{"compound": "SrPt₂AlSi", "space_group": "P4/nmm, tetragonal", "method": "r2SCAN", "L*": 81, "CIE a*": 3, "CIELAB b*": 9, "C*ab": 9}
{"compound": "Y₂Pd₂Al", "space_group": "C2/c, monoclinic", "method": "r2SCAN", "shear modulus [GPa]": 32.0, "E [GPa]": 86.7, "Poisson's ratio": 0.35, "density ρ [g cm⁻³]": 6.65, "B [GPa]": 97.5, "universal anisotropy index A^U": 0.43}
{"compound": "CaCrAl11", "space_group": "C2/m", "method": "r2SCAN", "N(EF) [per eV per atom]": 0.37}
{"compound": "LaAlGe2", "space_group": "Cmcm", "method": "r2SCAN", "width of the hyperbolic region [eV]": 0.18, "mean imaginary part of the interband dielectric function from 800 to 2500 nm": 29}
{"compound": "Mg(VO)₂(PO₄)₂", "space_group": "C2/m, monoclinic", "method": "r²SCAN+U", "elastic stiffness constant C46 [GPa]": 3.6}
{"compound": "C₃₄H₂₂S₄", "space_group": "C2/m, monoclinic", "method": "r²SCAN + SOC", "valence-band spin splitting Δv [meV]": 0.00, "coefficient α of the SOC-induced valence-band spin splitting [eV Å]": 0.00, "CB spin splitting [meV]": 0.00, "spin-splitting strength α in the conduction band [eV Å]": 0.00}
{"compound": "PdAuAl", "space_group": "P-62m", "method": "r2SCAN", "resistivity × MFP, worst axis [×10⁻¹⁶ Ω m²]": 19.3}
{"compound": "Ca3NiPd", "space_group": "P21/m", "method": "r2SCAN", "mean Bader charge on calcium atoms [e]": 1.24, "mean Bader charge on nickel atoms [e]": -1.32, "mean Bader charge on palladium atoms [e]": -2.41}
{"compound": "Zr₃CoNiAuAl₃", "space_group": "P-6, hexagonal", "method": "r2SCAN", "net magnetization [μB/atom]": 0.00}
{"compound": "manganese(II) selenate", "space_group": "Cmcm, orthorhombic", "method": "r²SCAN+U", "Pugh ratio (K/G)": 1.92, "longitudinal wave speed cL [km/s]": 5.02, "S-wave velocity VS [km/s]": 2.78, "Debye sound velocity vD [km/s]": 3.10, "θD [K]": 391, "minimum lattice contribution to the thermal conductivity [W m⁻¹ K⁻¹]": 1.1}
{"compound": "Sr₃V₂O₆", "space_group": "P-1, triclinic", "method": "r²SCAN+U", "per-atom electron population of the occupied V(3d) states": 3.2, "V 3d-band center vs. VBM (occupied states) [eV]": -2.74, "per-atom electron population of the occupied O(2p) states": 5.2, "O 2p-band center vs. VBM (occupied states) [eV]": -4.03}
{"compound": "dolomite-type barium titanium borate", "space_group": "R-3, rhombohedral", "method": "r2SCAN", "electron DOS mass mde [m0]": 4.6, "NC (300 K) [cm^-3]": 2.4e+20, "ΔE to next CB [eV]": 0.25, "effective hole mass [m0]": 2.4, "DOS effective mass m*_DOS (holes) [m0]": 3.2, "Nv at 300 K [cm^-3]": 1.4e+20}
{"compound": "Zr₅Ti₇O₂₄", "space_group": "P2, monoclinic", "method": "r2SCAN", "conduction-band effective mass at 4° from the a axis [m0]": 3.4, "electron mass 4° off the ab-plane normal [m0]": 28}
{"compound": "GaOF", "space_group": "P4₁2₁2, tetragonal", "method": "r2SCAN", "electron DOS mass mde [m0]": 0.37, "NC (300 K) [cm^-3]": 5.7e+18, "ΔE to next CB [eV]": 4.59, "effective hole mass [m0]": 3.5, "DOS effective mass m*_DOS (holes) [m0]": 3.8, "Nv at 300 K [cm^-3]": 1.9e+20}
{"compound": "Ti2Cu3Al3", "space_group": "Pmmm", "method": "r2SCAN", "net magnetization [μB/atom]": 0.00}
{"compound": "C₆H₆N₄S₂", "space_group": "P2₁/c, monoclinic", "method": "r²SCAN+rVV10", "electron DOS mass mde [m0]": 7.7, "NC (300 K) [cm^-3]": 5.3e+20, "ΔE to next CB [eV]": 0.00, "effective hole mass [m0]": 3.8, "DOS effective mass m*_DOS (holes) [m0]": 5.5, "Nv at 300 K [cm^-3]": 3.2e+20}
{"compound": "MgZrGa2", "space_group": "P4/mmm", "method": "r2SCAN", "bulk modulus B [GPa]": 93}
{"compound": "Y6CN2S3", "space_group": "C2/m", "method": "r2SCAN", "Y 4d partial density of states at the Fermi level per eV per Y atom": 0.44, "C 2p partial density of states at the Fermi level per eV per C atom": 0.079, "N 2p partial density of states at the Fermi level per eV per N atom": 0.051, "S 3p partial density of states at the Fermi level per eV per S atom": 0.059}
{"compound": "Rb₂MnCl₆", "space_group": "Fm-3m, cubic", "method": "r²SCAN+U+rVV10", "band-gap shift per unit pressure [meV/GPa]": -45.0, "computed bandgap volume deformation potential αV [eV]": 0.87, "computed logarithmic volume derivative of the minimum direct bandgap [eV]": 0.79, "normalized volume derivative of the magnetic moment, (V/M)(dM/dV)": 0.15, "B [GPa]": 19.3}
{"compound": "SrNiHf₂N₄", "space_group": "Cmcm, orthorhombic", "method": "HSE06", "computed electronic band gap [eV]": 0.00}
{"compound": "cupric telluride", "space_group": "C2/m, monoclinic", "method": "r2SCAN", "enthalpy of formation [eV per atom]": -0.07, "measured": "CuTe (Pmmn): formation enthalpy = -6 kcal/mol (298 K)"}
{"compound": "Sc₂RuBi", "space_group": "P4/mmm, tetragonal", "method": "r2SCAN", "average Bader volume per Sc atom [Å^3]": 12.1, "average Bader volume per Ru atom [Å^3]": 26.6, "average Bader volume per Bi atom [Å^3]": 33.9}
{"compound": "V₂CS₂", "space_group": "R-3m, rhombohedral", "method": "r²SCAN+rVV10", "reflectivity at 450 nm [%]": 40, "reflectivity at 550 nm [%]": 48, "reflectivity at 633 nm [%]": 47, "reflectivity at 650 nm [%]": 46}
{"compound": "MgRuRhSi", "space_group": "F-43m, cubic", "method": "r2SCAN", "imaginary part of the interband dielectric function at 0.5 eV": 28, "imaginary part of the interband dielectric function at 0.75 eV": 12, "imaginary part of the interband dielectric function at 1 eV": 6.1, "imaginary part of the interband dielectric function at 1.25 eV": 5.0, "imaginary part of the interband dielectric function at 1.5 eV": 6.1, "imaginary part of the interband dielectric function at 2 eV": 12}
{"compound": "Ti₁₁Co₄In₉", "space_group": "Cmmm, orthorhombic", "method": "r2SCAN", "Ti 3d partial density of states at the Fermi level per eV per Ti atom": 0.70, "Co 3d partial density of states at the Fermi level per eV per Co atom": 0.23, "In 5s partial density of states at the Fermi level per eV per In atom": 0.013, "In 5p partial density of states at the Fermi level per eV per In atom": 0.10}
{"compound": "HfTi₂NiPd₃As₄", "space_group": "Pm, monoclinic", "method": "r2SCAN", "per-atom electron population of the occupied Hf(5d) states": 3.1, "DOS-weighted average of E − EF over occupied Hf 5d states [eV]": -3.25, "per-atom electron population of the occupied Ti(3d) states": 2.9, "DOS-weighted average of E − EF over occupied Ti 3d states [eV]": -2.34, "per-atom electron population of the occupied Ni(3d) states": 8.9, "DOS-weighted average of E − EF over occupied Ni 3d states [eV]": -2.23}
{"compound": "La₃PtSb", "space_group": "Pnma, orthorhombic", "method": "r²SCAN+rVV10", "principal EFG component Vzz at the Sb site [×10²¹ V/m²]": 4.81, "Sb quadrupolar asymmetry parameter ηQ": 0.36, "Sb quadrupolar coupling magnitude [MHz]": 63.1, "highest NQR transition frequency for Sb [MHz]": 18.5}
{"compound": "Mg₄GaSn", "space_group": "C2/m, monoclinic", "method": "r2SCAN", "reflectance trough wavelength [nm]": 690, "dip reflectivity R_dip [%]": 69}
{"compound": "La₃C₂Br₃", "space_group": "C222₁, orthorhombic", "method": "r²SCAN+rVV10", "imaginary part of the interband dielectric function at 0.5 eV": 4.5, "imaginary part of the interband dielectric function at 0.75 eV": 5.9, "imaginary part of the interband dielectric function at 1 eV": 8.6, "imaginary part of the interband dielectric function at 1.25 eV": 8.7, "imaginary part of the interband dielectric function at 1.5 eV": 7.5, "imaginary part of the interband dielectric function at 2 eV": 8.0}
{"compound": "4H-aluminium nitride", "space_group": "P6₃mc, hexagonal", "method": "r2SCAN", "per-atom electron population of the occupied Al(3p) states": 0.8, "Al 3p-band center vs. VBM (occupied states) [eV]": -2.85, "per-atom electron population of the occupied N(2p) states": 4.6, "N 2p-band center vs. VBM (occupied states) [eV]": -2.19}
{"compound": "Y₈Ge₃Te₄S", "space_group": "R-3m, rhombohedral", "method": "r²SCAN+rVV10", "L*": 65, "CIE a*": 2, "CIELAB b*": 2, "C*ab": 3}
{"compound": "AgIn₅Ga₂", "space_group": "Cmcm, orthorhombic", "method": "r2SCAN", "Ag 4d partial density of states at the Fermi level per eV per Ag atom": 0.052, "In 5s partial density of states at the Fermi level per eV per In atom": 0.12, "In 5p partial density of states at the Fermi level per eV per In atom": 0.31, "Ga 4s partial density of states at the Fermi level per eV per Ga atom": 0.095, "Ga 4p partial density of states at the Fermi level per eV per Ga atom": 0.32}